Calculated properties

1. FeCo3Pd2 in P-3m1: MACE-MPA-0 (machine-learned potential) (remark: without LO-TO splitting) ω_max(Γ) 213 cm⁻¹
2. V5MoMn4 in P4/mmm, (101) surface, 11.3 Å film: PET-OMat-S (machine-learned potential) γ_surf 3.09 J/m^2
3. SrInP in P3m1, neutral missing P atom, 27-atom cell: PBEsol (remark: doubtful) M_tot per cell 0.245 μB, largest local magnetic moment (spin contribution) 0.010 μB
4. MgSc2TaN4 in P2/m, neutral missing N atom (next to 2 Mg, 3 Sc and 1 Ta), 32-atom cell: HSE06 DOS within ~0.4 eV of E_F 0.161 states/eV per atom
5. Ra2TeH2 in I4/mmm: PBEsol electron effective mass m* 0.35 m_e
6. Ta2PtAl3 in P63/mmc, (10-10) surface, 13.4 Å film: SOGGA computed VBM–CBM gap 0.00 eV
7. CdHg3ZnTe5 in R3m, (11-20) surface, 4.5 Å film: LDA (remark: doubtful: it includes the strain energy of another functional's geometry) γ_surf 0.24 J/m^2
8. Hf4GaGeC2 in P-6m2, (11-20) surface, 6.5 Å film: HISS (remark: doubtful: it includes the strain energy of another functional's geometry) γ_surf 2.44 J/m^2
9. Zr4GaSnC2 in P-6m2, (11-20) surface, 8.3 Å film: LDA (remark: doubtful: it includes the strain energy of another functional's geometry) γ_surf 2.21 J/m^2
10. Tl2Sn2S3 in C2/c, neutral Sn-on-Tl antisite, 28-atom cell, from the pure elements: LDA (remark: doubtful: it includes the strain energy of another functional's geometry) defect formation enthalpy ΔH_f 0.66 eV
11. chalcopyrite CdSnSb2: r2SCAN incompressibility 43 GPa
12. CsCd4P3 in P4/mmm: DD-RSH-CAM computed largest spacing between adjacent energy levels near the Fermi level 1.286 eV, computed energy gap between occupied and unoccupied states 1.286 eV
13. Rb4Hg2O in C2/m: MACE-MPA-0 (machine-learned potential) mean atomic volume 43.9 Å³/atom
14. Hf4ZrSe10 in C2/m, neutral Se vacancy (site 1 of 3), 45-atom cell: r2SCAN+D3(BJ) avg. 1NN radial relaxation around the defect (+ outward, − inward) 0.376 angstrom, displacement d_max of the most displaced host atom 0.379 angstrom
15. Hf3Zr3GaBi2 in P-62m: r2SCAN cell length a 7.631 angstrom, lattice parameter c 3.987 angstrom
16. SrAgIn in P-62m: r2SCAN cell length a 7.955 angstrom, lattice parameter c 4.463 angstrom, density 6.321 g cm⁻³, mean distance to the closest neighbouring atom 3.085 angstrom, shortest interatomic distance d_min 2.941 angstrom
17. RhAg2Au6 in Immm: PBEsol heat of formation 0.03 eV/atom
18. B1 indium monoselenide, (001) surface, 14.5 Å film: vdW-DF-cx DOS within ~0.2 eV of E_F 0.452 states/eV per atom
19. AgIn in P6/mmm, (10-10) surface, 18.1 Å film: r2SCAN+SOC E_vac − E_F 4.06 eV
20. InAl3As2Sb2 in P-4m2, Te substituting for Sb, 1 in 8: HSE06 computed largest spacing between adjacent energy levels near the Fermi level 1.447 eV, computed energy gap between occupied and unoccupied states 0.000 eV
21. MgY3Ni8 in Cm: PBEsol (remark: doubtful: it relaxed to a cell whose proportions differ from the given one's by over 8%) DOS within ~0.4 eV of E_F 0.795 states/eV per atom
22. tetragonal double perovskite Cs2AgAuCl6, (100) surface, 14.4 Å film: r2SCAN E_vac − E_CBM 5.29 eV
23. CaCo2Sn2 in I4/mmm, (100) surface, 4.2 Å film: r2SCAN mean distance to the closest neighbouring atom 2.581 angstrom, slab thickness d between the centres of the outermost atoms 3.170 angstrom, shortest interatomic distance d_min 2.416 angstrom
24. beryllium oxide in P63/m, neutral H at an interstitial site, 36-atom cell, Be-rich: mBEEF defect formation enthalpy ΔH_f 2.73 eV
25. 1T-chromium ditelluride in P-3m1, neutral missing Te atom, 27-atom cell: rev-vdW-DF2 avg. 1NN radial relaxation around the defect (+ outward, − inward) 0.176 angstrom, displacement d_max of the most displaced host atom 0.178 angstrom
26. La8RuIrPt2 in P2/m, neutral missing La atom (next to 1 Ir and 2 Pt), 24-atom cell: optB88-vdW DOS within ~0.4 eV of E_F 0.942 states/eV per atom
27. PtAg4Cu3 in Pmmm: HSE06 computed VBM–CBM gap 0.00 eV
28. Ti3Nb2Ru5 in P4/mmm, (101) surface, 12.0 Å film: vdW-DF3-opt2 (remark: doubtful: it includes the strain energy of another functional's geometry) γ_surf 2.91 J/m^2
29. Ba2SrIn2As4 in P-1, neutral Sr vacancy, 36-atom cell: r2SCAN avg. 1NN radial relaxation around the defect (+ outward, − inward) -0.284 angstrom, displacement d_max of the most displaced host atom 1.382 angstrom
30. BaInGaO4 in Imma: PBEsol mean atomic volume 14.6 Å³/atom
31. BeZnSi2P4 in I-4: TPSSh computed largest spacing between adjacent energy levels near the Fermi level 1.891 eV, computed energy gap between occupied and unoccupied states 1.891 eV
32. ScZr4Cu in P4/mmm, (101) surface, 12.3 Å film: vdW-DF3-opt1 E_vac − E_F 3.53 eV